{"formula": "orthorhombic CsIn2SbAs", "sg": "No. 59", "case": "(102)-oriented surface", "xc": "PBEsol", "surface energy [J/m2]": 0.31}
{"formula": "TiN", "xc": "a calculation of the electrons' pair interaction (RPA screening on LDA's bands, with Morel-Anderson retardation)", "Coulomb repulsion μ* for phonons of 25 meV": 0.10}
{"formula": "orthorhombic Cs3KNa2Y2(O2)F10", "sg": "No. 71", "xc": "BSE on r2SCAN", "linear dichroism of the O K edge [Mb]": 17.44, "depth of the O K edge's first peak under the conduction band by the Bethe-Salpeter equation [eV]": 5.6}
{"formula": "monoclinic GaVO4", "sg": "No. 7", "xc": "r²SCAN", "calculated band gap [eV]": 3.70}
{"formula": "tetragonal Zn2AuInTe4", "sg": "No. 82", "case": "temperature: 300", "xc": "r2SCAN+rVV10", "lattice thermal conductivity along c at 300 K by the Boltzmann equation in r2SCAN [W/(m K)]": 0.88}
{"formula": "orthorhombic Sr2HfO4", "sg": "No. 55", "xc": "r²SCAN", "magnetic moment [μB/atom]": 0.00}
{"formula": "fluorite-type CuAl2", "case": "(110)-oriented surface", "xc": "PBEsol", "work function [eV]": 4.58}
{"formula": "orthorhombic SnGeO4", "sg": "No. 65", "xc": "HSE06", "magnetic moment [μB/atom]": 0.00}
{"formula": "TaNb3C4", "sg": "Pm-3m", "case": "(100) surface", "xc": "r²SCAN", "surface energy [J/m2]": 1.54}
{"formula": "rhombohedral Ba2CaAl2O6", "sg": "No. 166", "case": "temperature: 600, mass of: Ca, mass: 173.0", "xc": "Boltzmann equation in PET-MAD, on a structure that the potential relaxed and DFT didn't, with Ca's mass set to 173", "share of the lattice thermal conductivity that is tunnelling between modes at 600 K by the Boltzmann equation in a learned potential, with one element's mass changed [%]": 47.00, "share of the heat-carrying phonons' scattering that is by four-phonon collisions at 600 K by the Boltzmann equation in a learned potential, with one element's mass changed [%]": 14.0, "free path beyond which half of the heat is carried at 600 K by the Boltzmann equation in a learned potential, with one element's mass changed [nm]": 8.4, "lattice thermal conductivity along a at 600 K by the Boltzmann equation in a learned potential, with one element's mass changed [W/(m K)]": 1.22, "lattice thermal conductivity along b at 600 K by the Boltzmann equation in a learned potential, with one element's mass changed [W/(m K)]": 1.22, "lattice thermal conductivity along c at 600 K by the Boltzmann equation in a learned potential, with one element's mass changed [W/(m K)]": 1.08}
{"formula": "HfMoTc2", "sg": "Fm-3m", "xc": "r²SCAN", "phonon-limited resistivity at 300 K along the best direction in r2SCAN [μΩ cm]": 14.78, "ratio of the highest to the lowest resistivity by direction in r2SCAN": 1.00, "phonon-limited resistivity at 77 K by Ziman's formula [μΩ cm]": 1.76, "rise of the phonon-limited resistivity with temperature at 300 K in r2SCAN [% per K]": 0.376, "Drude lifetime of the electrons at 300 K in r2SCAN [fs]": 21.3, "plasma energy in r2SCAN [eV]": 3.94}
{"formula": "orthorhombic Bi6O6TeBr4", "sg": "No. 38", "xc": "HSE06", "density [g/cm³]": 7.76}
{"formula": "rhombohedral GeCl3", "sg": "No. 167", "xc": "r²SCAN", "root-mean-square Fermi velocity [10⁵ m/s]": 3.73, "plasma frequency along a [eV]": 2.34, "plasma frequency along b [eV]": 2.34, "plasma frequency along c [eV]": 2.58}
{"formula": "monoclinic GdLuO2(O2)", "sg": "No. 8", "case": "temperature: 300", "xc": "PBEsol", "share of the heat-carrying phonons' scattering that is by four-phonon collisions at 300 K by the Boltzmann equation in PBEsol [%]": 3.7, "free path beyond which half of the heat is carried at 300 K by the Boltzmann equation in PBEsol [nm]": 46.9}
{"formula": "orthorhombic BaAg2GeS4", "sg": "No. 23", "xc": "HSE06", "calculated least direct gap [eV]": 1.79}
{"formula": "monoclinic BiInSe2", "sg": "No. 5", "xc": "r²SCAN", "shear modulus [GPa]": 6, "Young's modulus [GPa]": 17}